Computed values

| Crystal | Case | Method | Remark | Free surface segregation energy E_seg (bulk Mo substitutional reference, as-cleaved solute site, exothermic negative) [eV] |
|---|---|---|---|---|
| zirconium at the Σ11 (332)[1-10] symmetric tilt boundary of body-centered cubic Mo | one solute per 0.93 nm² of boundary area | r2SCAN | not checked against measurements | -0.83 |